cubic Y2O3 (Ia-3), As migration by the interstitial mechanism, path: the lowest for long-range travel, charge +3 by DFT (r2SCAN) (remark: not checked against measurements) → migration energy barrier 2.00 eV, migration volume (positive if pressure raises the barrier) 6.6 Å³, minimum ∂Em/∂ε_biax over orientations, (001) plane, tensile strain positive -152 meV/%, highest slope of migration energy vs. tensile biaxial strain in the (001) plane among hop orientations -11 meV/%, minimum strain derivative of the migration barrier over orientations, uniaxial stress along [110] (tensile strain positive) -106 meV/%, largest (most positive) strain coefficient of the migration energy among orientations, under uniaxial tension along [110] 52 meV/%
Sr-substituted polar orthorhombic Hf0.5Zr0.5O2 with Sr on 6.25% of cation sites and 3.12% of the O sites vacant to compensate it, (001) film at +2% biaxial strain, one quasi-random Hf15Zr15Sr2O62 cell by r2SCAN+rVV10 → volume per cation 34.98 Å³, average polar distortion amplitude per anion, measured from the fluorite positions 0.253 Å, mean biaxial stress (tension positive) 7.5 GPa
single H atom with free-standing graphene containing one Stone-Wales defect by r2SCAN+rVV10 (remark: not checked against measurements; roughly relaxed, and needn't be a minimum or a saddle) → energy with respect to the isolated atom, constrained at the neck of the widest channel 1.36 eV
SiH3 adsorbed on Ru/Si-terminated CsCl-type RuSi(110) precovered with 6.2 CO per nm², 0.97 nm² cell by optB88-vdW//rev-vdW-DF2 (remark: the same calculation in rev-vdW-DF2 missed its lab check on clean surfaces) → E_form using SiH4 gas and H2 gas as references -0.90 eV, ΔE_ads relative to the clean surface (positive = weaker adsorption) 0.30 eV
slab model of the tetragonal ZrO2 (101) surface (P42/nmc, free-standing, 6 cation layers), indexed on a 3.6 × 3.6 × 5.2 Å cell, bare, doped with 1 Al for Zr and 1 F for O per 45 Å² cell, dopants in the outermost cation layer by one-shot HSE06 on r2SCAN+rVV10 orbitals and geometries (remark: not checked against measurements) → solution energy per aluminum atom, corundum and HF in, monoclinic ZrO2 and H2O out -0.840 eV per Al
non-crystalline In–Ga–Zn oxide with [In]:[Ga]:[Zn] = 4:2:3, Zn atom (bonded to 4 O; 3.75 Å from the defect) at interstitial H (charge -1; as H on metal; nearest metals Zn at 1.6 Å, In at 2.0 Å, Zn at 2.7 Å, Zn at 2.8 Å and Zn at 3.1 Å) by DFT (r2SCAN) (remark: not checked against measurements; a learned potential made the glass; usually not the lowest form at this charge; includes a lasting rearrangement of the glass; without the cell's charged background, about 0.2 eV higher per unit of positive charge; with the core hole its sign may differ) → initial-state Zn 1s core-level shift (CLS) from the mean Zn binding energy in the defect-free film -0.17 eV, initial-state Zn 1s core-level binding energy shift relative to the same atom in the defect-free structure -0.06 eV
corundum (alumina), hafnium-on-aluminum substitution next to a silicon-on-aluminum substitution (Hf_Al–Si_Al), charge -1, spin 1/2, about C3 symmetry, nucleus: O with 4 Al at 1.83 to 1.99 Å, 4.14 Å from the atom with the most spin, mean of 3 alike by DD-PBE0 on HSE06 geometries (remark: this charge is never the stable one) → ¹⁷O Fermi contact term -5.16 MHz, anisotropic part b of the ¹⁷O hyperfine interaction (A∥ = a_iso + 2b) -0.49 MHz, nuclear quadrupole coupling constant of ¹⁷O 2.14 MHz, N↑ − N↓ in the atom's Voronoi cell 0.003 electrons
amorphous InGaZnO4 surface model (OH coverage = 6.9 nm⁻²), band of the Si-H stretch of SiH3 bonded to O (the 2nd highest in wavenumber of 3 such; one mode per cell) at the reacting site before the step O-H* + O-SiH3* → (O)2SiH2* + H2 (earlier: SiH3(NiPr2) binds at O-H and loses NiPr2 as HNiPr2), 1.2 nm² cell by r2SCAN+rVV10 (remark: not checked against measurements; one small patch, and a learned potential made the glass) → integrated IR absorption intensity per cell, polarised along the surface normal 32 km/mol
CoCl2(10-14) with one added CoCl2 unit, reaction Co* + 2 Cl* + HNMe2(g) → CoCl(NMe2)(g) + HCl(g) at the added Co atom (originally bonded to 4 Cl), 1.49 nm² cell by rev-vdW-DF2//r2SCAN+rVV10 (remark: r2SCAN+rVV10 missed its lab check on which materials etch; its electronic state is in doubt) → ΔE_rxn per atom removed (overall reaction) 1.98 eV
Ge(100)-(2×1), with one H on each dimer atom, etch step (*Ge)Ge(OH)3 + H2O(g) + NH3(g) → *GeH + Ge(OH)4(g) + NH3(g) (H2O breaking the last Ge-Ge back bond, with NH3 as the proton's relay; once the site has reacted with 2 H2O), 1.28 nm² cell by r2SCAN+rVV10 (remark: may include the relief of strain in an etched pit) → ZPE contribution to the overall reaction energy (reactants and products both separated) -0.03 eV
OsAl (Pm-3m), vacancy-assisted copper migration, on Os's site, paired with a vacancy of Os by optB86b-vdW on r2SCAN geometries (remark: not checked against measurements; an upper bound; activation energies built on it missed their lab check) → activation energy for migration in three dimensions 2.95 eV, highest saddle-point energy for solute jumps, relative to the most stable solute–vacancy pair 1.92 eV
O vacancy with 2 N in place of 2 O beside it near the interface of orthorhombic HfO2(100) on amorphous SiO2, 0.7 Å into the orthorhombic HfO2 from interface 1 by TASK (remark: one site in one model; a metastable level in HSE06; the defect moves or rebonds away from this site; includes a wider rearrangement of the stack; the same calculation in HSE06 missed its lab check) → E(0/-1) − Ev, orthorhombic HfO2 5.09 eV, E(-1/-2) − Ev, orthorhombic HfO2 4.67 eV
reaction Ni(CH2CHCH2)(Cp)* + O* → Ni(Cp)* + CH2CHCH2O* on Ni(111) by RPBE//rev-vdW-DF2 (remark: the path may rise further; only an estimate, as no saddle converged) → activation energy Ea (reference: reactants adsorbed separately) 0.25 eV
ordered In0.25Al0.75As (P-43m), zinc-on-aluminum substitution (Zn_Al), an ordered alloy by r2SCAN with HSE06 band edges (remark: may be too deep; only probably shallow; this method missed its lab check) → trap level Et − Ev (0/-) 0.16 eV, trap depth Ec − Et (0/-) 1.99 eV
4H-silicon carbide, interstitial chromium (Cr_i), 4H polytype, charge +1, 1 unpaired electron by DFT (r2SCAN) → Cr-Si bond length (3 nearest Si atoms) 2.13 Å, Cr–Si stretching force constant for the 3 nearest Si neighbors 14.4 eV/Å², Cr-C bond length (3 nearest C atoms) 2.14 Å, Cr–C stretching force constant for the 3 nearest C neighbors 9.0 eV/Å², Cr–C distance (4th to 6th nearest C atoms) 2.27 Å, Cr–C stretching force constant for the 4th to 6th nearest C atoms 4.1 eV/Å²
molybdenum (211) surface, bare before adsorption, with 8.3 × 10¹⁴ S atoms/cm² adsorbed, 0.97 nm² cell by r2SCAN+rVV10 (remark: a rebuilt layer, which a real surface needn't reach; from a provisional projection; r2SCAN+rVV10's magnetism here may be an artefact) → arithmetic mean of the S-Mo ICOHP over added S atoms bonded to 3 Mo -3.37 eV, ICOBI-derived mean bond order of S–Mo bonds formed by added S having 3 Mo in the first coordination shell 0.59
bare a-HfO2, C atom (in C2H5S; bonded to 2 H, C and S) of reacted EtSH (split into C2H5S (on Hf) and H (on O)), coverage 0.84 per nm² by r2SCAN+rVV10 (remark: one small patch, and a learned potential made the glass; other products may be lower) → internuclear distance of the carbon-hydrogen bond 1.09 Å, C-C bond distance 1.52 Å, internuclear distance of the carbon-sulfur bond 1.84 Å, vertical offset Δz from the highest non-H atom of the pre-adsorption surface 1.4 Å
interstitial-type O defect near the boundary of non-crystalline HfO2 on non-crystalline InGaZn4O7, 1.0 Å into the amorphous InGaZn4O7 from interface 2, bonded to 2 O at charge +2, bonded to 2 Hf + 1 Zn at charge -2 by DFT (r2SCAN) (remark: one site in one model; shallow levels aren't counted; includes a wider rearrangement of the stack; the defect moves or rebonds away from this site; its depth differs with its charge) → thermodynamically stable charge state with EF at the valence band maximum of amorphous InGaZn4O7 2 e, most stable charge state when EF lies at the CBM of a-InGaZn4O7 -2 e
near-interface V_O–H defect in the o-Hf0.5Zr0.5O2(100)/a-SiO2 stack, 1.8 Å into the orthorhombic Hf0.5Zr0.5O2 from interface 1 by DFT (r2SCAN) (remark: one site in one model; a metastable level in HSE06; the same calculation in HSE06 missed its lab check) → E(+1/0) − Ev, orthorhombic Hf0.5Zr0.5O2 4.17 eV, E(0/-1) − Ev, orthorhombic Hf0.5Zr0.5O2 3.66 eV
wurtzite GaN (P63mc), Ru on Ga's site, charge +2, spin 1/2, about Cs symmetry, nucleus: Ga with 4 N at 1.92 to 2.05 Å, 3.24 Å from the atom with the most spin, mean of 2 alike by r2SCAN on HSE06 geometries → ⁶⁹Ga quadrupolar coupling constant CQ 31.2 MHz, N↑ − N↓ in the atom's Voronoi cell 0.012 electrons
pre-reactive complex for the protonolysis reaction Ta(CH3)3Cl2 + PH3 → Ta(CH3)3(PH2)Cl + HCl in the gas phase, singlet by ωB97M-V//ωB97X-D3(BJ) (remark: not checked against measurements) → ΔH_298 with respect to the isolated reactants -5.1 kJ/mol
zircon-type ZrSiO4, interstitial nickel (Ni_i) by r2SCAN with HSE06 band edges (remark: a lower state may be missing; less sure for a partly filled d or f shell; the host's gap may be too narrow) → trap level Et − Ev (2+/+) 3.34 eV, trap depth Ec − Et (2+/+) 3.11 eV, trap level Et − Ev (+/0) 4.51 eV, trap depth Ec − Et (+/0) 1.94 eV
O diffusion along the Σ7 (321)[-111] symmetric tilt grain boundary in fcc Ir by DFT (PBEsol) (remark: the same calculation in r2SCAN missed its lab check) → activation energy Q for diffusion parallel to [-111], incl. any defect formation 0.99 eV, activation energy Q for diffusion parallel to [1-45], incl. any defect formation 1.55 eV, activation energy difference relative to bulk diffusion, along the easiest direction -1.66 eV, Ea,gb(min) − Ea,bulk + ΔE_seg -2.98 eV
Si-Ge bond breaking by F⁻(aq) in SiGe modeled as a SiH2(GeH3)-GeH3 cluster, 2 further explicit waters, etchant at 1 mol/L, associative path by ωB97M-V/SMD//B3LYP-D4 (remark: this method missed its lab check; no saddle was found, so a constrained structure stands in for it; a structure keeps a stray imaginary mode) → free energy of the Si–O bond-forming transition state TS3 relative to the isolated reactants at 25 °C 52.7 kJ/mol